Calculated properties

Ag3Al5 (Amm2, No. 38) ([001] axis strained uniaxially by +2.25%) was studied in PBEsol (remark: doubtful), where its strain energy Es equals 1.752 meV per atom.
Within PBEsol, Cd3Zn3S5Se (P3m1, No. 156) is found to have a direction-averaged hole mass mh (harmonic mean) of 0.299 m_e.
Within PBE+D3(BJ), VS2 (Pa-3) is found to have an average volume per atom of 16.2 Å3/atom.
HfZrAs3Se (P4mm, No. 99) was studied in LDA, where its calculated bandgap energy equals 0.00 eV.